DFT results

[LDA (VWN)] tetragonal MnFePt2 (space group No. 119), ε_[001] = -1%, uniaxial: magnetic moment per atom = 0.12 μB/atom
[GGA-PBE] hexagonal CuCo3 (space group No. 187): magnetic moment per atom = 1.25 μB/atom